DFT results

formula & symmetry & case & method & result \\
\hline
ZnPb3 & Fm-3m & - & PBE & density of states within about 0.2 eV of the Fermi level 0.490 states/eV per atom; mean Fermi velocity 10.01 10⁵ m/s \\
ZrMoP2Cl2 & - & sheet & r2SCAN & density of states within about 0.2 eV of the Fermi level 0.638 states/eV per atom; mean in-plane Young's modulus of the sheet 45.99 N/m \\
WC-type niobium mononitride & #187 & under 5 GPa & LDA & density of states within about 0.2 eV of the Fermi level 0.123 states/eV per atom \\
Sn₈CuAu & #21 & -2% [100] uniaxial strain & r2SCAN & density of states within about 0.2 eV of the Fermi level 0.399 states/eV per atom \\